When the gallium vacancy (VGa) in β-gallium oxide (charge -2, spin 1/2, on the Ga site with 4 O at a mean 1.84 Å, about Cs symmetry, nucleus: Ga with 6 O at 1.91 to 2.11 Å, 1.98 Å from the atom with the most spin, mean of 2 alike) is calculated with r2SCAN on HSE06 geometries (remark: the state is in doubt; the isotropic part lacks core polarization; in a test radical the isotropic part was over 25% off the all-electron value), the A_iso(⁶⁹Ga) is -88.7 MHz and the b(⁶⁹Ga) (axial hf term, A∥ = a + 2b) is -0.81 MHz.

When one Al atom on free-standing monolayer GaSe with one Se vacancy in the upper face is calculated with RPBE on r2SCAN+rVV10 geometries (remark: the same calculation in r2SCAN+rVV10 missed its lab check; a lower state that displaces an atom of the sheet isn't counted), the depth of the deepest binding site below the free-atom energy (positive if bound) is 1.82 eV and the energy at the most stable site relative to an adatom on the pristine sheet is -1.25 eV.

When the (334)[1-10] symmetric tilt grain boundary in C11b WSi2 is calculated with r2SCAN, the closest Si-Si approach is 2.37 Å, the min. Si-W interatomic distance, d_min is 2.40 Å and the closest W-W approach is 2.69 Å.

We ran CCSD(T)//ωB97X-D3(BJ) on the gas-phase dissociative electron attachment e⁻ + GaMe2(PH3) → GaMe(PH3) + CH3⁻ (remark: not checked against measurements) and found that its 0 K thermochemical limit for the reaction is 1.49 eV.

We ran r2SCAN+rVV10//rev-vdW-DF2 on the reaction Ru(dmbd)* → Ru* + dmbd* on Ru/Si-terminated CsCl-type RuSi(110) (dmbd: 2,3-dimethylbutadiene) (remark: this method puts whole depositions too far uphill) and found that its reaction energy with each species adsorbed separately is 1.05 eV.

When a freestanding NW (wire axis ∥ [110], D = 1.15 nm) of nickel monoaluminide (NiAl) in #221 (wire stoichiometry Al18Ni18, 36 atoms in the 1D unit cell, temperature 300 K, axial current flow) is calculated with r2SCAN (remark: not checked against measurements; magnetic here, unlike the bulk, perhaps spuriously; functionals differ widely on its moments; its moments gain little, and may vanish with more k-points), the ballistic electrical conductance for a chemical potential shift of -0.2 eV is 9.89 G₀, the ballistic electrical conductance for a chemical potential shift of -0.1 eV is 11.3 G₀, the ballistic electrical conductance for a chemical potential shift of +0.1 eV is 10.2 G₀ and the ballistic electrical conductance for a chemical potential shift of +0.2 eV is 10.4 G₀.

When an S atom (bonded to H and C) of gaseous methanethiol (MeSH) (isolated molecule) is calculated with r2SCAN+rVV10, the r(S-H) is 1.34 Å and the r(S-C) is 1.81 Å.

When a gain peak (mostly the antisymmetric C-H stretch of CH3 bonded to N; the higher in wavenumber of 2 such) in the infrared difference spectrum (after less before, reacting groups only, field normal to the surface, 20 cm-1 line width) of the step O-H* + O-Hf(NEtMe)3* → (O)2Hf(NEtMe)2* + HNEtMe (earlier: Hf(NEtMe)4 binds at O-H and loses NEtMe as HNEtMe) on amorphous SiO2 surface with 4.1 OH groups per nm² (1.5 nm² per periodic cell) is calculated with r2SCAN+rVV10 (remark: not checked against measurements; one small patch, and a learned potential made the glass; the product may have lower forms), the IR intensity increase ΔI per cell, as one line of the same peak height is 16 km/mol.

When the reaction SiH3(NiPr2) → SiH2(NiPr2)* + H* (SiH3(NiPr2) = (diisopropylamino)silane) at a full inhibitor layer of butanethiol (bound by BuSH → C4H9S* + ½ H2; 5.7 per nm²) on clean Ru(0001) (in-plane cell area 1.57 nm², pressure of the gas 10 Pa) is calculated with transition-state theory on rev-vdW-DF2//r2SCAN+rVV10 (remark: not checked against measurements; from a constrained structure, not a true saddle; with estimated vibrations), the Arrhenius activation energy E_a with the adsorbed state as initial state, T = 250 °C is 5.18 eV, the log10 of the forward rate constant from the adsorbed state (s⁻¹) at 250 °C is -37.2 and the log10 of the reaction probability at 250 °C is -52.8.

We ran vdW-DF2 on diethylzinc on clean Al(111) (coverage 0.91 per nm², reacted: split into ZnC2H5 (on Al) and C2H5 (on Al), 1 Zn-C bond opened) (remark: the same calculation in r2SCAN+rVV10 missed its lab check; other products may be lower) and found that its reactive adsorption energy E_ads vs. gas-phase adsorbate (more negative = stronger binding) is -0.88 eV.

When a surface Sn atom (bonded to F and 5 O; 1.9 Å below the surface's top heavy atom; one of 6 alike) of fluorinated rutile SnO2(110), with 4.7 terminal F and 4.7 bridging F per nm² is calculated with r2SCAN+rVV10, the r(Sn-F) is 1.90 Å and the r(Sn-O) is 2.09 Å.

When the surface reaction CH2CH_ads → CH2C_ads + H_ads on single-crystal W(110) is calculated with harmonic transition-state theory on r2SCAN+rVV10//rev-vdW-DF2 (remark: the same calculation in rev-vdW-DF2 missed its lab check on barriers), the log10 of the forward rate constant in s⁻¹ at 200 °C is 5.9, the log10 of the forward rate constant in s⁻¹ at 300 °C is 7.2, the log10 of the forward rate constant in s⁻¹ at 400 °C is 8.2 and the log10(k_rev/s⁻¹) at 300 °C, per site at unit coverages is 3.6.

When an ordered monolayer of the alkyne C14H26 (R-C≡CH → RCC* + ½ H2, R = dodecyl) on clean Cu(100) (surface density 5.26 molecules per nm², 2 in each cell) is calculated with BEEF-vdW on rev-vdW-DF2 geometries (remark: not checked against measurements), the grafting energy per molecule from the vapour onto the ungrafted surface (favourable when negative) is -1.34 eV and the substrate work function before coating is 4.73 eV.

When the reaction [C6H5N]H* + MoF6 → [C6H5N]MoF5* + HF at a full inhibitor layer of aniline (bound by aniline → C6H6N* + ½ H2; 4.5 per nm²), less one molecule per cell, on clean (100)-oriented TiN surface (in-plane cell area 1.78 nm²) is calculated with rev-vdW-DF2//r2SCAN+rVV10 (remark: not checked against measurements), the overall energy change of reaction from isolated reactants to isolated products is -1.93 eV.

We ran r2SCAN-D4//ωB97X-D3(BJ) on the reaction SiH3OO(g) + e⁻ → O2⁻(g) + SiH3⁺(g) + e⁻ (parent molecule: silylperoxyl radical) (remark: not checked against measurements) and found that its 0 K thermochemical limit for the reaction is 9.94 eV.

When CpH* on CoSi(100) (Co/Si termination) is calculated with detailed balance with unit sticking on optB88-vdW//rev-vdW-DF2 (remark: the same calculation in rev-vdW-DF2 missed its lab check on binding energies), the log10 k_des (s⁻¹) at 200 °C is 3.4, the log10 k_des (s⁻¹) at 300 °C is 6.0 and the log10 k_des (s⁻¹) at 400 °C is 7.8.

When C on Si's site next to S on Si's site in diamond cubic Si in Fd-3m (charge +1, spin 1/2, about C3v symmetry, nucleus: Si with 1 C at 1.91 Å and 3 Si at 2.37 to 2.41 Å, 1.91 Å from the atom with the most spin, mean of 3 alike) is calculated with HSE06 (remark: sensitive to the k-mesh), the net unpaired spin inside the atomic Voronoi polyhedron is 0.003 electrons, the s-projected spin magnetization within the atom's PAW sphere is -0.004 electrons, the net p-electron spin within the atom's projector augmented-wave sphere is -0.013 electrons and the d-projected spin magnetization within the atom's PAW sphere is 0.011 electrons.

We ran HSE06 on Ru on Hf's site in monoclinic HfO2 in P21/c (charge -3, spin 1/2, about C1 symmetry, nucleus: Hf with 7 O at 2.07 to 2.33 Å and 1 Ru at 2.67 Å, 2.67 Å from the atom with the most spin) (remark: hardly checked against measurements for such a metal; this charge is never the stable one; the isotropic part lacks core polarization) and found that its A_iso(¹⁷⁷Hf) is -4.16 MHz and its ¹⁷⁷Hf anisotropic hyperfine parameter b (A∥ = a + 2b) is -0.39 MHz.

We ran harmonic transition-state theory on rev-vdW-DF2 on the surface reaction AlHI2_ads → AlHI_ads + I_ads on single-crystal Mo(110) (remark: this method missed its lab check on barriers; an adsorbate has partly split) and found that its log10(k_rev/s⁻¹) at 300 °C, per site at unit coverages is 9.0.

We ran r2SCAN on Zr-doped In2O3 (Ia-3, 6.25% of In sites substituted, 1.9×10²¹ cm⁻³) (neutral dopant in a periodic supercell, site coordinated by 6 O, undoped r2SCAN lattice parameters, site symmetry 2, without SOC) (remark: not checked against measurements; another form is close in energy, and other methods may prefer it) and found that its energy of the lowest VBM-derived level in the doped crystal relative to the undoped VBM is -0.157 eV, its spectral weight of the lowest VBM-derived level is 36 %, its doping-induced shift of the second-lowest VBM-derived level is -0.067 eV and its spectral weight of the second-lowest sublevel of the split valence band edge is 53 %.

We ran r2SCAN-D4//ωB97X-D3(BJ) on TiBr4 + BCl3 → TiBr3Cl + BBrCl2 (gas-phase ligand exchange) (remark: not checked against measurements) and found that its ΔH_rxn at 298 K is 11.8 kJ/mol.

When the gas-phase ion-pair formation e⁻ + CF2ICF2I → CF2ICF2⁺ + I⁻ + e⁻ (parent molecule: tetrafluoro-1,2-diiodoethane) is calculated with r2SCAN-D4//ωB97X-D3(BJ) (remark: not checked against measurements), the 0 K thermochemical limit for the reaction is 7.46 eV.

We ran DLPNO-CCSD(T)/CBS//B3LYP-D4 plus ωB97M-V/SMD solvation on the aqueous cleavage of the Si-Si bond of SiH2(OH)-SiH2OH (a cluster model of silicon) by water (3 further explicit waters, in pure water, an alternative to the lowest path found, associative path) (remark: this method missed its lab check) and found that its ΔG‡ at 25 °C (maximum rise in G from the reactants or any prior minimum) is 126.2 kJ/mol.

When gaseous TiC6Cl2H14O2 in the saturated vapor over solid Ti2(OiPr)4Cl4 (2 formula units per primitive cell of the P21/c molecular crystal) is calculated with rev-vdW-DF2 (remark: this method missed its lab check on differences between like compounds; melting and decomposition are ignored; this method overstates metal-organics' vapor pressures, on average over tenfold; a very soft mode may overstate the entropy and pressure; this functional's sublimation energies depend on the pseudopotentials), the vapour-phase mole fraction at the temperature where the vapour pressure reaches 1 Torr is 1.